SrAgSF (P4/nmm), (1 0 0)-oriented surface, film thickness 4.0 Å; DFT (r2SCAN); average nearest-neighbor distance: 2.458 angstrom; slab thickness d between the centres of the outermost atoms: 2.846 angstrom; shortest nearest-neighbor distance: 2.382 angstrom
zirconia (P4₂/nmc), (1 0 0)-oriented surface, film thickness 7.2 Å; DFT (PBEsol); average nearest-neighbor distance: 2.007 angstrom; slab thickness d between the centres of the outermost atoms: 5.667 angstrom; shortest nearest-neighbor distance: 1.989 angstrom
cubic cadmium telluride (F4̄3m), (1 1 0)-oriented surface, film thickness 6.8 Å; DFT (LDA); average nearest-neighbor distance: 2.744 angstrom; slab thickness d between the centres of the outermost atoms: 4.928 angstrom; shortest nearest-neighbor distance: 2.733 angstrom
Na₂MnCl₄ (Pbam), (0 1 0)-oriented surface, film thickness 12.0 Å; DFT (PBE); average nearest-neighbor distance: 2.584 angstrom; slab thickness d between the centres of the outermost atoms: 10.65 angstrom; shortest nearest-neighbor distance: 2.434 angstrom
beta-gallium selenide (P6₃/mmc), 2D slab, 2 layers thick; PBE+D3(BJ); average nearest-neighbor distance: 2.462 angstrom; vertical height h between the lowest and highest atoms: 12.80 angstrom; mean interlayer distance: 7.989 angstrom
bismuth-I, (112̄0)-oriented surface, film thickness 6.9 Å; DFT (PBE); average nearest-neighbor distance: 2.956 angstrom; slab thickness d between the centres of the outermost atoms: 4.296 angstrom; shortest nearest-neighbor distance: 2.866 angstrom
rock-salt tin antimonide (Fm3̄m), (0 0 1)-oriented surface, film thickness 15.2 Å; DFT (PBEsol); average nearest-neighbor distance: 2.956 angstrom; slab thickness d between the centres of the outermost atoms: 12.11 angstrom; shortest nearest-neighbor distance: 2.910 angstrom
SnBiSbTe₄ (R3m), 2D slab, 1 ML; rev-vdW-DF2; average nearest-neighbor distance: 3.094 angstrom; vertical height h between the lowest and highest atoms: 11.24 angstrom; lattice parameter along the a axis: 4.381 angstrom
FeSi-type OsSi (P213), (001) surface, 9.6 Å film; DFT (PBE); average nearest-neighbor distance: 2.381 angstrom; slab thickness d between the centres of the outermost atoms: 8.317 angstrom; shortest nearest-neighbor distance: 2.303 angstrom
NaAuPb (Fmmm), (1 1 0)-oriented surface, film thickness 9.8 Å; DFT (PBEsol); average nearest-neighbor distance: 2.884 angstrom; slab thickness d between the centres of the outermost atoms: 9.723 angstrom; shortest nearest-neighbor distance: 2.794 angstrom
Mg3STe2 (P3m1), (11-20) surface, 10.9 Å film; DFT (PBEsol); average nearest-neighbor distance: 2.578 angstrom; slab thickness d between the centres of the outermost atoms: 9.555 angstrom; shortest nearest-neighbor distance: 2.361 angstrom
tetragonal hafnium oxide, (1 0 0)-oriented surface, film thickness 8.9 Å; DFT (PBEsol); average nearest-neighbor distance: 2.038 angstrom; slab thickness d between the centres of the outermost atoms: 7.242 angstrom; shortest nearest-neighbor distance: 1.991 angstrom